Calculated properties

r2SCAN predicts that an O atom (bonded to 2 In and 1 Zn; 3.92 Å from the defect) at interstitial H (charge -1; as a hydroxyl; nearest metals Ga at 2.3 Å, In at 2.6 Å, Zn at 3.0 Å, Ga at 3.1 Å and In at 3.1 Å) in InGaZnO4 in a low-density amorphous state at 4.75 g/cm³ (remark: not checked against measurements; a learned potential made the glass; metals trap two of the electrons, and in HSE06 such forms are almost never as stable as charge +1; without the cell's charged background, about 0.2 eV higher per unit of positive charge; with the core hole its sign may differ) has an initial-state O 1s binding-energy shift (relative to its element's mean in the defect-free film) of -0.12 eV and an initial-state O 1s binding-energy shift (relative to the same atom without the defect) of 0.11 eV.